| Formula | Case | Method | Remark | Energy relative to AbBcBbA BaAcAaB stacking [meV per unit cell] | Interlayer spacing d (between the facing atomic planes) [angstrom] |
|---|---|---|---|---|---|
| a bilayer of WSiGeN4 (N-Ge-N-W-N-Si-N from the bottom) on WSiGeN4 (N-Si-N-W-N-Ge-N from the bottom) midway between AbBcBbA BaAcAaB and AbBcBbA CbBaBbC stacking | sites lettered from the bottom, anions in capitals | optB86b-vdW | not checked against measurements | 28.81 | 2.978 |